Computed values

When gaseous AlHFCl (name: chlorofluorohydridoaluminium) is calculated with binary-encounter-Bethe (BEB) theory on Hartree-Fock orbitals with an ωB97M-V threshold (remark: this method missed its lab check), the total electron ionization (EI) cross-section maximum is 6.73 Å².